DFT results

La6Se8Y (I4/mmm, No. 139), Y_La[0], 30-atom host supercell / r²SCAN / mean outward relaxation of the nearest neighbours around the defect: -0.081 angstrom / maximum host-atom displacement: 0.087 angstrom
CeNi9Si2 (I4_1/amd, No. 141), Si_Ni[0] (10-fold site), 24-atom host supercell / r²SCAN / mean outward relaxation of the nearest neighbours around the defect: -0.014 angstrom / maximum host-atom displacement: 0.127 angstrom
Ba3FeTa2O9 (P-3m1), neutral O vacancy (next to 1 Fe and 1 Ta), 30-atom cell / r²SCAN / mean outward relaxation of the nearest neighbours around the defect: 0.015 angstrom / maximum host-atom displacement: 0.091 angstrom
CrFeTa2 (Fm-3m, No. 225), Vac_Cr[0], 32-atom host supercell / GGA-PBEsol / mean outward relaxation of the nearest neighbours around the defect: -0.048 angstrom / maximum host-atom displacement: 0.048 angstrom
Al5As4GaP2 (P3m1, No. 156), Vac_Al[0] (site 4 of 5), 48-atom host supercell / r²SCAN / mean outward relaxation of the nearest neighbours around the defect: 0.037 angstrom / maximum host-atom displacement: 0.066 angstrom
SnSi7 (P21/m), neutral Si vacancy (site 6 of 7), 32-atom cell / r²SCAN / mean outward relaxation of the nearest neighbours around the defect: -0.233 angstrom / maximum host-atom displacement: 0.609 angstrom
CuNaPRb (P2_1/m, No. 11), Cu_Na[0], 32-atom host supercell / r²SCAN / mean outward relaxation of the nearest neighbours around the defect: -0.096 angstrom / maximum host-atom displacement: 0.427 angstrom
Fe4NbTi (F-43m, No. 216), Nb_Ti[0], 24-atom host supercell / r²SCAN (remark: doubtful) / mean outward relaxation of the nearest neighbours around the defect: 0.005 angstrom / maximum host-atom displacement: 0.033 angstrom